According to HSE06, a neutral zinc-site vacancy (site 3 of 3) in tetragonal Ba$_2$Zn$_4$Ga$_3$Si in P$\bar{4}$m2 (30-atom supercell, elemental reference states) (remark: doubtful: it includes the strain energy of another functional's geometry) has a formation energy of 0.88 eV.
At the r²SCAN level, RbNaHgF6 in P312 (remark: doubtful: the cells may differ in a second way, such as a distortion that only some of them made, so their differences needn't come from the stated change) shows a minimum atomic pair distance r$_{min}$ of 2.080 Å.
At the r²SCAN level, cadmium replacing gallium in hexagonal Ta$_4$ZnGaC$_2$ in P$\bar{6}$m2 (site fraction 1/4) shows an a-axis lattice constant of 3.111 Å, a c lattice constant of 13.72 Å, a mean dopant–neighbour distance over the 12 closest atoms of 3.000 Å and an atomic volume change ΔΩ/Ω$_0$ of 1.193 %.
At the r2SCAN+rVV10 level, a 2D form of orthorhombic ordered CrSeCl$_{0.5}$I$_{0.5}$ in Pmm2 (1 monolayer) shows a cleavage energy E$_{cl}$ of 0.26 J/m².
According to rVV10, trigonal ordered TaW$_{0.5}$Mo$_{0.5}$S$_4$ in P3m1 has an electronic density of states near the Fermi level (within about 0.4 eV) of 0.341 states/eV per atom.
At the BEEF-vdW level, niobium replacing silicon in A15 Mo$_3$Si in Pm$\bar{3}$n (site fraction 1/8) shows an electronic density of states near the Fermi level (within about 0.4 eV) of 0.568 states/eV per atom.
According to LDA, a (11$\bar{2}$0) slab of RuB (around 7 Å in thickness) has an electronic density of states near the Fermi level (within about 0.2 eV) of 0.580 states/eV per atom.
According to r²SCAN, a neutral tantalum-site vacancy (site 1 of 3) in rhombohedral Ta$_7$Cr in R$\bar{3}$m (32-atom supercell) has an average outward displacement of the defect's nearest neighbors of -0.057 Å and a maximum displacement of a host atom from its unrelaxed position of 0.220 Å.